- 4H-silicon carbide, defect pair of a C-on-Si antisite and vanadium incorporated on the Si sublattice, 4H polytype, charge 0, spin 1/2, on the quasi-cubic site of Si and the quasi-cubic site of Si, about C1 symmetry, nucleus: V with 4 C at 1.96 to 1.99 Å, part of the defect and with the most spin: r2SCAN on HSE06 geometries (remark: transition-metal guests' couplings missed their lab check; the orbital term is left out, and may be large) isotropic part of the ⁵¹V A tensor -3.00 MHz, dipolar ⁵¹V hyperfine coupling T (A∥ = a_iso + 2T) 74.6 MHz
- zinc-blende SiGe, vanadium in an interstitial position, an ordered alloy, charge 0, spin 1/2, about C3v symmetry, nucleus: V with 4 Si at 2.42 to 2.53 Å and 6 Ge at 2.78 to 2.85 Å, part of the defect and with the most spin: r2SCAN on HSE06 geometries (remark: transition-metal guests' couplings missed their lab check; the ground state is unsure; the orbital term is left out, and may be large) isotropic part of the ⁵¹V A tensor -23.2 MHz, dipolar ⁵¹V hyperfine coupling T (A∥ = a_iso + 2T) 23.6 MHz